## Pb<sub>3</sub>Sn<sub>2</sub>HgSe<sub>6</sub> in C2/m, no. 12
vdW-DF2 results
heat of formation: -0.45 eV per atom

## Na<sub>2</sub>Cu<sub>2</sub>CrTe<sub>4</sub> in C2/m, no. 12
r2SCAN+rVV10 results
remark: doubtful: it includes the strain energy of another functional's geometry
heat of formation: -0.53 eV per atom

## InRuNi<sub>2</sub>C in P4/mmm, no. 123
AM05 results
heat of formation: -0.03 eV per atom

## MoCu in Pm-3m
DFT-PBEsol results
heat of formation: 0.50 eV per atom

## Cs<sub>3</sub>BiBr<sub>6</sub> in Fm-3m, no. 225
MACE-MPA-0+D3(BJ) (machine-learned potential) results
heat of formation: -1.64 eV per atom

## Ti5TaRu6 in Cmmm
DFT-r2SCAN results
heat of formation: -0.78 eV per atom

## Cu<sub>2</sub>FeAlO<sub>4</sub> in P312, no. 149
GAM results
remark: doubtful: it includes the strain energy of another functional's geometry
heat of formation: -1.15 eV per atom

## Y<sub>2</sub>AlSi in Amm2, no. 38
optB86b-vdW results
heat of formation: -0.71 eV per atom